DFT results

Al2Hf5C3 (R-3m), (10-11) surface, Hf-terminated, with C, Al, Hf and Hf beneath and, on the other side, Al-terminated, with Hf, Hf, C, C and Hf beneath by DFT-r2SCAN → avg. surface energy γs 2.26 J m⁻², mean tensile surface stress averaged over in-plane directions 1.7 N/m
Zr7Ca2O16 (R-3), paired Ca-on-Zr and Zr-on-Ca antisites, charge: 0 by DFT-r2SCAN → total energy change on exchanging the positions of two nearby atoms 1.45 eV
NbGaBa2O6 (Fm-3m), Dy_Ba, growth conditions most conducive to defect formation by r2SCAN with HSE06 band edges (remark: further charges may be stable) → defect formation energy at mid-gap 0.72 eV
ZrSiO4 (I4_1/amd), Ti_i migration, zircon-type, charge state +2, unpaired electrons: 2 by DFT-r2SCAN → migration barrier along [0 0 1] 0.31 eV, upper bound to the energy barrier for migration in three dimensions 2.86 eV